First-principles data

hexagonal Gd₂O₃ (P3̄m1, #164) by DFT (r2SCAN) -> calculated bandgap 4.13 eV; vs lab value: Gd2O3 (Ia-3): band gap 5.2 eV
TaSbO₅ (Pmma, #51) by revTPSS (remark: doubtful: it includes the strain energy of another functional's geometry) -> ΔHf -2.00 eV atom⁻¹
Zn₂Cd₄SeTe₅ (Pmm2, #25), under biaxial strain of +0.8% in the (010) plane by DFT (r2SCAN) -> lattice parameter along the a axis 4.507 Å, lattice constant b 4.444 Å, c 19.26 Å, volumetric mass density 5.585 g/cc, average nearest-neighbor distance ⟨dNN⟩ 2.717 Å, distance from cadmium to the closest atom in its first coordination shell 2.688 Å
Pb4Cd4S7Se (Cm) by DFT-PBEsol -> mean atomic volume 28.3 Å^3/atom
elpasolite Cs2LiYCl6 (Fm-3m), +1% uniaxial strain along [110] by DFT-PBEsol -> lowest Γ-point phonon frequency excluding acoustic modes (imaginary reported as negative) 38.48 cm-1, average electronic part of the relative permittivity 3.058, directionally averaged long-wavelength refractive index 1.749; vs lab value: unstrained Cs2LiYCl6 (Fm-3m): refractive index 1.81 (at 305 nm)
TiNbGe2 (Cmmm), +3.6% shear strain between [010] and [001] by PET-OMat-S (machine-learned potential) -> strain-induced change in total energy 1.370 meV/atom, σ_shear 0.682 GPa
Sc2GeHfO7 (Cm) by DFT (r2SCAN) -> directionally averaged hole effective mass (harmonic mean) 3.122 m0
ordered Cd₀.₄Mg₀.₆Se₀.₆Te₀.₄ (R3m, #160) by MACE-MPA-0 (machine-learned potential) -> G_VRH 14.03 GPa, isotropic Young's modulus in the Voigt–Reuss–Hill (VRH) scheme 37.67 GPa, elastic stiffness c11 62.77 GPa, elastic stiffness c12 30.67 GPa, elastic stiffness c13 25.72 GPa, elastic stiffness c33 68.44 GPa